Computed values

Within r2SCAN+rVV10 with PBEsol's Born charges and ε∞, a perovskite cell of 8 SrTiO3 units with 1 of its titanium atoms replaced by tin (stress-free, space group R3, pseudocubic axes a ≤ b ≤ c, single domain at 0 K and fixed strain) (remark: this method missed its lab check; the cell is polar, so this may be a frozen ferroelectric's response; omits the quantum motion that keeps real SrTiO3 non-polar) is found to have a smallest principal component of the static permittivity tensor of 118, a second-largest eigenvalue of the total (electronic + ionic) dielectric tensor of 170 and a largest principal static dielectric constant of 170.

a rock-salt MgO supercell with 8 of its 16 Mg atoms replaced by Sr (P1, one SQS, σ_ij = 0) was studied in GGA-PBEsol (remark: not checked against measurements), where its ω_min of the optical phonons at Γ (32-atom cell, nonanalytic term excluded) equals 74 cm⁻¹ and its highest optical phonon frequency at q = 0 (32-atom cell, no non-analytical correction) equals 566 cm⁻¹.

An inhibitor layer of benzotriazole (bound by benzotriazole + OH* → C6H4N3* + H2O) on methylated amorphous SiO2 (a model of SiOCH), with 2.8 Si-CH3 and 1.4 OH per nm² (1.45 nm² cell) was studied in HSE06-D3(BJ)//r2SCAN+rVV10 (remark: r2SCAN+rVV10 missed its lab check on layers' densities and losses; another form might fill its gaps; one patch of a glass that a learned potential made; the full layer is unfavourable at 200 °C and 100 Pa; the slab may have a lower form; this layer may not form), where its stepwise reaction energy per added molecule for a coverage increase from 0 to 0.7 molecules/nm² equals 0.25 eV and its stepwise reaction energy per added molecule for a coverage increase from 0.7 to 1.4 molecules/nm² equals 1.60 eV.

adsorbed Pt(CH3)3 on the Si-terminated (011) facet of PtSi (axes chosen so that b < a < c) was studied in r2SCAN+rVV10//rev-vdW-DF2 (remark: the same calculation in rev-vdW-DF2 missed its lab check; some starts fell apart, so it may be short-lived), where its formation energy with Pt(s), CH4(g) and H2(g) as reference states equals 1.68 eV.

Within RPBE//r2SCAN+rVV10, the etch step (*N)2(*NH)Si(NH2) + HF(g) + NH3(g) → (*N)(*NH)SiF(NH2) + *NH + NH3(g) (HF breaking the Si-N back bond (to *N), with NH3 as the proton's relay) on NH2/NH-terminated β-Si3N4(0001) (6.0 and 6.0 nm⁻², respectively) (1.50 nm² surface cell) (remark: r2SCAN+rVV10 missed its lab check on barriers) is found to have an activation barrier relative to the adsorbed state of 2.03 eV and a TS energy relative to separated reactants of 1.37 eV.

the reaction CH3C(CH)C(CH2)CH2* → CH3C(C)C(CH2)CH2* + H* on Ru(10-15) was studied in optB88-vdW//rev-vdW-DF2 (remark: not checked against measurements), where its reaction energy with each species adsorbed separately equals -0.61 eV.

Within r2SCAN meta-GGA, an In atom (bonded to 5 O; to 6 O without the defect; 3.91 Å from the defect) at an O vacancy (charge 0; the missing O was bonded to 3 Ga; nearest metals Ga at 1.5 Å, Ga at 1.7 Å, Ga at 2.6 Å, Ga at 3.4 Å and Zn at 3.4 Å) in amorphous In-Ga-Zn oxide (In:Ga:Zn = 1:2:1) (remark: not checked against measurements; a learned potential made the glass; with the core hole its sign may differ) is found to have an initial-state In 1s core-level binding energy shift relative to the In average in the defect-free film of 0.20 eV and an initial-state indium 1s core-electron binding energy minus that of the same atom without the defect of 0.29 eV.

The N_O–N_O pair in IGZO [#10] (ordered cation distribution, stable (not metastable) configuration for each charge state) was studied in DD-r2SCAN (remark: its two charges lie on unlike sites or axes; not checked against measurements), where its (+/-) charge transition level above the VBM equals 2.64 eV, its pressure coefficient of the (+1/-1) transition level relative to the valence band maximum equals -2 meV/GPa and its rate of change with pressure of E_C − E_T for the (+1/-1) level equals 25 meV/GPa.

The reaction Ge-S + H2O → Ge-OH + H-S of one molecule with one Ge-S bond in GeS2 in the amorphous state (attack at Ge 3-fold coordinated by S, leaving S 2-fold coordinated by Ge with a 100° bond angle, one 2.14 Å bond chosen for low TS and product energies) was studied in r2SCAN on r2SCAN+rVV10 geometries (remark: barely checked against measurements; a learned potential made the glass; probably about 0.2 eV too low, to judge by coupled cluster on molecules; the attacked bond doesn't fully break), where its energy of the transition state with respect to the separated reactants (free molecule and glass) equals 0.00 eV and its activation energy E_a from the lowest-energy pre-reaction state at the bond equals 1.26 eV.

Within HSE06 hybrid DFT, interstitial Pd in 4H-SiC [P63mc] (remark: a lower state may be missing; less sure for a partly filled d or f shell; the host's gap may be too narrow; this method missed its lab check) is found to have a (+/0) charge transition level above the VBM of 0.92 eV and a (+/0) charge transition level below the CBM of 2.22 eV.

Within GGA-PBEsol, a perovskite cell of 8 BaTiO3 units with 3 of its titanium atoms replaced by hafnium (monoclinic Cm, one special quasirandom structure, stress-free, pseudocubic axes a ≤ b ≤ c) (remark: the same calculation in r2SCAN+rVV10 missed its lab check; the cell is polar, so this may be a frozen ferroelectric's response) is found to have a frequency of the soft mode polarized along a of 130 cm⁻¹, a soft TO mode frequency for E ∥ b of 149 cm⁻¹, a wavenumber of the soft transverse optical phonon polarised along c of 149 cm⁻¹, a fractional soft-mode contribution to ε_ion along a of 0.11, a fractional soft-mode contribution to ε_ion along b of 0.20 and a soft-mode fraction of the ionic dielectric tensor component ε_ion,cc of 0.20.

O_i in a-In2O3 (avg. over sites) was studied in HSE06 (relaxed in HSE06) (remark: a learned potential made the glass; not checked against measurements, and a related check on crystals missed; the RPA puts such levels lower in energy), where its (0/2-) charge transition level below the CBM equals 0.50 eV.

Within ωB97M-V//PBE0-D3(BJ), the gas-phase reaction BiH2(CF3) → BiH + CHF3 (remark: not checked against measurements; spin-orbit coupling is treated only roughly) is found to have an enthalpy of reaction at 298 K of -33.7 kJ mol⁻¹, a reaction Gibbs energy, Δ_rG, at T = 298 K and p = 1 bar of -71 kJ mol⁻¹, a reaction Gibbs energy, Δ_rG, at T = 500 K and p = 1 bar of -95 kJ mol⁻¹ and a reaction Gibbs energy, Δ_rG, at T = 700 K and p = 1 bar of -119 kJ mol⁻¹.

the gas-phase reaction Rh(EtCp)(C2H4)2 + NH3 → Rh(NH2)(C2H4)2 + EtCpH was studied in ωB97M(2)//PBE0-D3(BJ) (remark: not checked against measurements; the saddle lies below the separated products; the barrier from the reactants' complex may be much higher), where its enthalpy of activation, ΔH‡, at T = 298 K for a single step, with separated reactants as the zero of enthalpy equals 177.9 kJ mol⁻¹.

Within HSE06 hybrid DFT, defective WZ AlN ([V_cation] = 2.08% of cation sites, [V_N] = 2.08% of N sites, mutually compensating) (Al47N47 supercell, zero stress) (remark: this method missed its lab check) is found to have a calculated bandgap (counting any defect levels) of 2.46 eV.

Within DFT-LDA, silicon and cerium co-doped tetragonal-phase ZrO2 (P42/nmc), at 6.25% and 6.25% of cation sites, respectively (cell and ions relaxed to zero stress, single Zr28Si2Ce2O64 SQS cell) (remark: not checked against measurements; the cell is held, and may deform if free) is found to have a one third of the trace of the optical dielectric tensor of 5.62.

Within LC-ωPBE-D3(BJ)/SMD//B3LYP-D4 with no outer waters, the aqueous conversion of [Al(OH)3(H2O)2] (trigonal bipyramidal, singlet) to [Al(OH)3(H2O)] (tetrahedral, singlet) (balancing H2O in the liquid state) (remark: not checked against measurements) is found to have a standard Gibbs free energy change at 25 °C of -7.1 kJ mol⁻¹.

A C atom (in C3H9Si; bonded to 3 H and Si; one of 3 alike) of the adsorbed product of the step SiMe3Cl → SiMe3* + Cl* on clean monoclinic HfO2(-111) slab (areal coverage of 0.76 per square nanometer) was studied in HSE06 ΔSCF on r2SCAN+rVV10 geometries (remark: not checked against measurements; the product may have lower forms), where its C 1s XPS chemical shift vs. C bonded to 3 H and one Si in gas-phase TMCS equals -1.05 eV.

one Rh atom on substrate-free monolayer 1H-WS2 with a W-centred vacancy including three of its first-shell S atoms (cut from the top face) (landing site when arriving from above, periodic 77-atom sheet) was studied in HSE06+rVV10 on r2SCAN+rVV10 geometries, where its HOMO energy relative to the vacuum level on the atom's side equals -5.83 eV and its lowest unoccupied molecular orbital (LUMO) energy with respect to the vacuum on the atom's side of the sheet equals -5.19 eV.

Within transition-state theory on optB88-vdW//r2SCAN+rVV10, the reaction O-H* + HfCl4 → O-HfCl3* + HCl at a full inhibitor layer of 3-hexyne (bound by hexyne + H* → C6H11*; 2.7 per nm²) on amorphous TiO2 with 4.1 OH per nm² (1.46 nm² cell, gas at 10 Pa) (remark: not checked against measurements; one patch of a glass that a learned potential made; the rate leaves out the wait in a deeper state, so may be far too fast; the separated products may be too high; with estimated vibrations) is found to have an Arrhenius activation energy for desorption of the gaseous product at 250 °C of 0.56 eV and a decadic logarithm of the rate constant for release of the gaseous product from the surface in s⁻¹ at 250 °C of 10.4.

ion-pair production in the gas phase (e + W(CO)3(NH3) → NH3⁺ + W(CO)3⁻ + e) was studied in r2SCAN-D4//ωB97X-D3(BJ) (remark: not checked against measurements), where its 0 K thermochemical limit for the reaction equals 9.65 eV.

Within PBEsol on rescaled r2SCAN geometries, an added carbon atom in amorphous Ti42Si8N50 (in one cell, at the most stable site, with nearby atoms Si 1.84, Si 1.91, Ti 2.16, Ti 2.28, Ti 2.31, Ti 2.39 Å away, without zero-point energy) (remark: not checked against measurements; a learned potential made the glass) is found to have a solution energy at the most stable site (per atom, from diamond) of -1.11 eV.

The V_Zn–Mg_Zn pair in zinc oxide (charge -2, atom: O with 1 Mg at 1.88 Å and 2 Zn at 1.88 Å, 1.9 Å from the defect) was studied in PBEsol ΔSCF on r2SCAN geometries (remark: such values missed their lab check), where its ΔBE(O 1s) vs. defect-free bulk equals -1.92 eV.

Ti(NH2)Cl2(ads) → TiCl2(ads) + NH2(ads) on mixed-terminated (N/Ti) TiN(100) was studied in optB88-vdW//rev-vdW-DF2 (remark: the same calculation in rev-vdW-DF2 missed its lab check), where its forward activation barrier from the adsorbed reactant equals 1.30 eV.

Within RPBE ΔSCF on r2SCAN+rVV10 geometries, a surface Ru atom (bonded to H, 6 Al and 4 Ru, and to Si of the adsorbate; 0.1 Å above the adsorbate-free surface's top heavy atom) beside reacted SiHCl3 (split into Cl2Si (on Ru), H (on Ru) and Cl (on Al and Ru)) on bare RuAl(110) (coverage 1.00 per nm²) (remark: its lab check passed, but had no case like this; its calibration, in a metal, may not carry over; other products may be lower) is found to have a Ru 3d5/2 binding energy (referenced to the Fermi level, calibrated to one measured line) of 278.98 eV.

Within GGA-PBEsol, an isolated Mo adatom on Cu(111) with 25% Ta in the top layer (remark: not checked against measurements; the adatom is metastable, as it's lower once it enters or rearranges the surface; the adatom is partly embedded, or the surface buckles under it; functionals disagree on its spin; the added element's arrangement is assumed) is found to have a lowest-barrier direction's hop activation energy of 0.394 eV and an energy barrier for the exchange mechanism with a surface atom of 0.538 eV.

Within PBE0-D3(BJ)/SMD//B3LYP-D4, the bond-cleaving attack of water, assisted by ethylenediamine (en), on the Si–N bond of the Si3N4 cluster model Si(NHSiH3)2F-NHSiH3 in the aqueous phase (3 additional explicit water molecules, 1 M etchant, associative mechanism) (remark: this method missed its lab check; the change with temperature is unreliable; ωB97M-V's Si-N barriers are far below those from measured etch rates) is found to have a log10 of the Eyring rate constant per bond (s⁻¹) at 80 °C and 1 M etchant of 4.1.

Within B3LYP-D4/C-PCM with no outer waters, aqueous [Fe(NO3)2(H2O)4]⁺ (octahedral, sextet, ligand bound by 2 O; ligand, in any protonation state: nitrate) is found to have a harmonic wavenumber of the highest-frequency mode of 3800 cm⁻¹.

the gas-phase dissociative ionization e⁻ + BaS → Ba + S⁺ + 2 e⁻ was studied in ωB97M-V//ωB97X-D3(BJ) (remark: not checked against measurements), where its 0 K thermochemical limit for the reaction equals 14.69 eV.

an adsorbed layer of N(CH3)2 on Si-terminated Mo5Si3(110) (surface cell area 1.01 nm²) was studied in rev-vdW-DF2, where its work function of the adsorbate-covered surface at 1.0 per nm² equals 4.40 eV, its q_Bader per adsorbate (average, 1.0 nm⁻²) equals -0.43 e, its work function of the adsorbate-covered surface at 2.0 per nm² equals 4.01 eV, its q_Bader per adsorbate (average, 2.0 nm⁻²) equals -0.45 e, its work function of the adsorbate-covered surface at 3.0 per nm² equals 3.73 eV and its q_Bader per adsorbate (average, 3.0 nm⁻²) equals -0.64 e.

Within rev-vdW-DF2 on r2SCAN+rVV10 geometries, one Fe atom on free-standing monolayer 1H-MoSe2 with one Se vacancy in the upper face (remark: not checked against measurements) is found to have a top-to-bottom penetration barrier (E_b) from the as-landed adsorbed state of 2.68 eV and a penetration barrier from below, relative to the landing site of 0.79 eV.

a single Cl-for-O substitution in an amorphous oxide with cation composition In:Ga:Zn = 5:1:3 (site average, E_F at the conduction-band edge, referenced to ½Cl2 and ½O2) was studied in r2SCAN meta-GGA (remark: a learned potential made the glass; not checked against measurements; some sites trap no further electrons), where its formation energy of the defect in the +1 charge state equals 1.14 eV.